First-principles data

1. reaction NbF$_{2}$Cl$_{3}$(g) + e⁻ → NbF$_{2}$Cl$_{2}$⁻(g) + Cl(g): PBE0-D3(BJ)//ωB97X-D3(BJ) (remark: not checked against measurements; a ground state's spin is unsure) thermodynamic threshold energy at 0 K 1.32 eV